Calculated properties

Calculations on CaNi4As3 (P4/mmm) with DFT (r2SCAN) yield an electronic density of states at the Fermi level N(EF) of 0.70 per eV per atom.
Calculations on Mn2FeGe (P4/mmm) with DFT (r2SCAN) yield an electronic density of states at the Fermi level N(EF) of 0.59 per eV per atom.
Calculations on Rh6Sn5B2 (P-62m, No. 189) with DFT (r2SCAN) yield an electronic density of states at the Fermi level N(EF) of 0.25 per eV per atom.
Calculations on La2Y2Ru (C2/m, No. 12) with DFT (r2SCAN) yield an electronic density of states at the Fermi level N(EF) of 0.93 per eV per atom.
Calculations on In3Te4 (R-3m, No. 166) with r2SCAN+rVV10 yield an electronic density of states at the Fermi level N(EF) of 0.18 per eV per atom.
With DFT (r2SCAN), we obtain for gamma′-Pt3Al an electronic density of states at the Fermi level N(EF) of 0.69 per eV per atom.
With DFT (r2SCAN), we obtain for LaRu2Si2N (I4/mmm, No. 139) an electronic density of states at the Fermi level N(EF) of 0.22 per eV per atom.
Calculations on La3Ir3Ga2 (Cmcm, No. 63) with DFT (r2SCAN) yield an electronic density of states at the Fermi level N(EF) of 0.49 per eV per atom.
Calculations on La5Pd5Cu2 (C2/m, No. 12) with DFT (r2SCAN) yield an electronic density of states at the Fermi level N(EF) of 0.61 per eV per atom.
With DFT (r2SCAN), we obtain for LaIr2Al3 (Cmcm) an electronic density of states at the Fermi level N(EF) of 0.41 per eV per atom.
Calculations on La3RhSn3 (C2/m, No. 12) with DFT (r2SCAN) yield an electronic density of states at the Fermi level N(EF) of 0.60 per eV per atom.
With DFT (r2SCAN), we obtain for NbNi6Al (P-6m2, No. 187) an electronic density of states at the Fermi level N(EF) of 0.31 per eV per atom.
With r2SCAN+rVV10, we obtain for Rb2U2SnSe6 (C2/m, No. 12) an electronic density of states at the Fermi level N(EF) of 0.21 per eV per atom.
Calculations on RhIr2Pt2 (C2/m, No. 12) with DFT (r2SCAN) yield an electronic density of states at the Fermi level N(EF) of 1.14 per eV per atom.
With DFT (r2SCAN), we obtain for ScAl5 (Cmmm, No. 65) an electronic density of states at the Fermi level N(EF) of 0.33 per eV per atom.
Calculations on MnAu2Br6 (C2/c, No. 15) with r2SCAN+U+rVV10 yield an electronic density of states at the Fermi level N(EF) of 0.50 per eV per atom.